Simulation summary

## α-cristobalite SiO2(101) slab bearing 4.9 single silanols (≡Si-OH) per square nanometer of surface, band of the bend of OH bonded to Al (the higher in wavenumber of 2 such; one mode per cell) at the reacting site before the step Al-O-H* + Hf(NMe2)4 → Al-O-Hf(NMe2)3* + HNMe2 (earlier: AlMe3 monomer binds at O-H and loses Me as CH4, then H2O replaces the grafted group's Me with OH, releasing CH4 (twice)), slab model with a cell area of 1.6 nm²
DFT-PBEsol results
remark: such values missed their lab check in r2SCAN+rVV10; less sure, as it couples to atoms that were held
harmonic wavenumber: 692 cm-1